Formula	Symmetry	Case	Method	Result
orthorhombic Ba₂ScBiSn₂O₉	Cmmm	lattice parameters set to Ba₂ScBiPb₂O₉ values	r2SCAN	mean distance to the nearest neighbour 2.243 Å; mean distance from the Sn site to its 6 nearest neighbours 2.103 Å
orthorhombic BaRu₂Ge₂	Fddd	+3% biaxial strain in (010), no Poisson relaxation	r2SCAN	mean distance to the nearest neighbour 2.655 Å; shortest distance from Ba to its first shell of neighbours 3.452 Å; longest distance from Ba to its first shell of neighbours 3.808 Å
tetragonal Au₃AgIn₃Sb₂	I4̄m2	-3% biaxial strain in (110), no Poisson relaxation	r2SCAN	mean distance to the nearest neighbour 2.765 Å; shortest distance from Sb to its first shell of neighbours 2.787 Å; longest distance from Sb to its first shell of neighbours 3.345 Å
cubic LaPb	Pm3̄m	lattice parameters set to LaIn values	r2SCAN	mean distance to the nearest neighbour 3.428 Å; mean distance from the Pb site to its 8 nearest neighbours 3.428 Å